First-principles data

the gas-phase oxidative addition Rh(EtCp) + HF → RhH(EtCp)F was studied in PBE0-D3(BJ)//ωB97X-D3(BJ) (remark: the same calculation in ωB97M-V missed its lab check on activation energies), where its ΔH‡(298 K) relative to separated reactants on the singlet surface equals 11.0 kJ mol⁻¹.